Computed values

crystal; symmetry; system; method; remark; result
bare Pd(111) slab; -; "surface Pd atom (bonded to 9 Pd, and to C of the adsorbate; 0.2 Å above the adsorbate-free surface's top heavy atom; one of 2 alike) beside reacted AlEt3 (split into C2H5Al (on Pd) and 2 × C2H5 (on Pd)), adsorbate coverage of 0.95 per nm²"; r2SCAN+rVV10; other products may be lower; "length of the shortest palladium–palladium bond 2.74 Å; maximum Pd–Pd bond length 2.90 Å; Pd–C bond length to the adsorbate 2.05 Å"
In-Ga-Zn oxide (amorphous, 2:1:2 metal atomic ratio); -; "In atom (bonded to 5 O; 2.54 Å from the defect) at interstitial H (charge -1; as a hydroxyl; nearest metals Zn at 2.4 Å, In at 2.5 Å, Zn at 2.6 Å, Zn at 3.0 Å and In at 3.0 Å)"; LAK on r2SCAN geometries; "such values missed their lab check, which had only other elements; a learned potential made the glass; it may ionize in a larger cell; metals trap two of the electrons, and in HSE06 such forms are almost never as stable as charge +1; includes a lasting rearrangement of the glass"; ¹¹⁵In C_Q 189 MHz
CH3NC(CH3)(O)NCH3* dissociation into CH3NC(CH3)O* and CH3N* on Cu(111); -; -; RPBE//rev-vdW-DF2; not checked against measurements; Δ_rE for separately adsorbed species -1.82 eV
amorphous Al2O3 with 7.2 OH/nm²; -; reaction O-H* + TiCl4 → O-TiCl3* + HCl (first ligand exchange), 1.11 nm² surface cell; RPBE//r2SCAN+rVV10; "r2SCAN+rVV10 missed its lab check on barriers; a lower path may exist; one patch of a glass that a learned potential made; other bonds change too"; "E_a from the adsorbed state 0.01 eV; apparent barrier referenced to separated reactants 0.40 eV; ΔE‡_rev (adsorbed products) 0.46 eV; overall energy barrier including desorption (largest rise from any state to a later one) 0.40 eV"
perovskite BaTiO3 where K substitutes for 2 Ba and Ta substitutes for 2 Ti, per 8 formula units; -; one special quasirandom structure, stress-free, monoclinic Cm; DD-PBE0 on r2SCAN+rVV10 geometries; not checked against measurements; computed E_g 3.76 eV
NbAl3; I4/mmm, no. 139; D0₂₂ lattice compressed along [100] under uniaxial stress, transverse and shear stresses relaxed; DFT (r2SCAN); -; "d(Nb–Al) of the most stretched bond at compressive strain ε_c = 0% 2.875 Å; d(Nb–Al) of the most stretched bond at compressive strain ε_c = 0.8% 2.881 Å; d(Nb–Al) of the most stretched bond at compressive strain ε_c = 2% 2.890 Å; d(Nb–Al) of the most stretched bond at compressive strain ε_c = 4% 2.908 Å; d(Nb–Al) of the most stretched bond at compressive strain ε_c = 6% 2.928 Å; d(Nb–Al) of the most stretched bond at compressive strain ε_c = 8% 2.952 Å"
interstitial-type H defect near the interface of an orthorhombic HfO2(100) layer on non-crystalline SiO2; -; distance to interface 1 = 1.8 Å, in a-SiO2, CN(O) = 1 at q = +1, CN(Si) = 1 at q = -1; hybrid DFT (HSE06); "one site in one model; shallow levels aren't counted"; "favoured charge state with the Fermi level at the valence band edge of orthorhombic HfO2 1 e; stable charge state with the Fermi level at the CBM of orthorhombic HfO2 -1 e"
V_O + S near the interface of a-Al2O3 on a-InGaZnO4; -; 0.6 Å from interface 1 on the amorphous Al2O3 side; DFT (r2SCAN); "one site in one model; shallow levels aren't counted; the passivant doesn't stay bonded at the defect; includes a wider rearrangement of the stack; a more oxidized form may be more stable; its depth differs with its charge"; stable charge state at the VBM of amorphous InGaZnO4 6 e
dimerized Si0.5Ge0.5(100)-(2×1) with all dimer atoms singly capped by fluorine; -; etch step F2(g) → F (on a further Si) + F (on the site's neighbour Ge and a further Ge), with the surface's Ge-Ge parted (the first reaction of F2 near the Si-Ge back bond of (*Ge)2(*GeF)SiF), at a site with one Si that starts bonded to F at 1.59, Ge at 2.38, Ge at 2.39 and Ge at 2.46 Å, 1.22 nm² cell; RPBE//r2SCAN+rVV10; "not checked against measurements; one random arrangement of the alloy"; "adsorption energy ΔE_ads of the unreacted species (more negative = more strongly bound) 0.24 eV; energy change on forming the product from the separated reactants -4.50 eV"
aqueous cleavage of the Ga-O bond of Ga(OH)2(H2O)-OSn(OH)3 (a cluster model of an oxide of In, Ga, Zn or Sn, such as IGZO or ITO) by acid hydrolysis with H3O⁺; -; 1 M etchant, +3 explicit H2O, hydrolytic cleavage; PBE0-D3(BJ)/SMD//B3LYP-D4; "this method missed its lab check; includes the metal's uptake of water; the metal may hold too few waters; forms with a further bridge, which can be much lower, were left out"; "free-energy level of the transition state relative to the separated reactants, Ga-O bond scission with H transfer, 25 °C -12.8 kJ mol⁻¹; ΔG(separated reactants → product complex) at 25 °C -54.1 kJ mol⁻¹"
the product complex of the gas-phase ligand exchange BH(CH3)2 + BH3 → BH2CH3 + BH2CH3; -; singlet; PW6B95-D3(BJ)//ωB97X-D3(BJ); not checked against measurements; 298 K enthalpy referenced to the isolated reactants -145.6 kJ mol⁻¹
2×1-reconstructed (100) face of silicon with one hydrogen atom chemisorbed on every dimer atom; -; "band of the Hf-N stretch of N bonded to two C and Hf (mixed with the rock of CH3 bonded to N; symmetric N-C stretch of CH3 bonded to N; 2 modes per cell) at the reacting site after the step Si-H* + HfCp(NMe2)3 → Si-Hf(C5H5)(NMe2)2* + HNMe2, cell area 1.2 nm²"; r2SCAN+rVV10; "not checked against measurements; the product may have lower forms"; IR intensity per cell with the field normal to the surface 0.6 km/mol
reaction Ru(acac)2(CO)2* → Ru(acac)2(CO)* + CO* on Al-terminated RuAl(100) precovered with 2.5 CH3 per nm²; -; 1.61 nm² cell, acac: acetylacetonate; harmonic transition-state theory on optB88-vdW//rev-vdW-DF2; "the same calculation in rev-vdW-DF2 missed its lab check on clean surfaces' barriers; any barrier to entering the layer is left out; may be too fast, as any rise to the separated fragments isn't counted"; log10(reaction probability per collision from the gas) at 300 °C, site blocking by the layer ignored 0.0
ordered Mg0.25Zn0.75Se; P-43m, no. 215; phosphorus incorporated on the magnesium sublattice (P_Mg), alloy with an ordered atomic arrangement; G0W0 from r2SCAN + r2SCAN relaxation energies; "an unsure finite-size correction; a charge may not be stable; the host's gap may be too narrow; not converged with the cell's size; not checked against measurements"; E(+2/+3) - E_VBM 0.73 eV
the aqueous cleavage of the Ge-O bond of GeH(SiH3)2-OH (a cluster model of SiGe) by HCl; -; 3 further explicit waters, etchant at 1 mol/L, its parts already together, associative path; ωB97M-V/SMD//B3LYP-D4; "this method missed its lab check; no saddle was found, so a constrained structure stands in for it"; electronic energy of the second saddle point (Ge-O breaking) relative to the separated-reactant asymptote -56.2 kJ mol⁻¹
a single Mo adatom on Pt(111) under 3% of biaxial compression; -; -; transition-state theory on PBEsol with r2SCAN+rVV10's prefactor; "not checked against measurements; functionals disagree on its spin; only a scale, as the barrier is under 3 kT"; single-path hopping rate in the most favourable direction at 400 °C 2.2e+11 s⁻¹